First-principles data

| Crystal | Symmetry | System | Method | Remark | Result |
|---|---|---|---|---|---|
| cubic Laves phase Au2Pb | - | biaxially strained by -0.5% in the (001) plane | LDA | - | frequency of the lowest Γ-point optical mode (negative values denote imaginary frequencies) -34.41 cm⁻¹ |
| YZnGa intermetallic | P-6m2 | - | r2SCAN | - | formation enthalpy -0.65 eV per atom |
| CdHg2S2Se | Cmc21 | - | HSE06 | - | longest Se–neighbour distance in the first coordination sphere 2.671 Å |
| Li2CuPS4 | I-42m | - | PBEsol | - | electron band mass 0.48 m_0 |
| CrNi5 | Cmmm | - | PET-OMat-S (machine-learned potential) | - | modulus of rigidity (Hill average) 97.09 GPa; VRH-averaged elastic modulus E 249.1 GPa; isotropic Poisson ratio (VRH) 0.283; polycrystalline P-wave velocity 6.033 km s⁻¹; v_t (polycrystal) 3.321 km s⁻¹; Debye temperature from elastic wave velocities 497.6 K |
| C8H6F4 | P-1 | - | rVV10 | - | formation enthalpy -0.56 eV per atom |
| TaFe2B4 (tantalum iron boride) | Immm | - | PBEsol+DMFT | - | maximum long-time d-shell magnetic moment in the paramagnetic phase 0.703 μB; largest instantaneous d-electron local moment 1.823 μB; ratio of the quasiparticle effective mass to the band mass 2.009 |
| MnPt2PdCo2 | P4mm | - | r²SCAN+rVV10 | doubtful | formation enthalpy -0.16 eV per atom |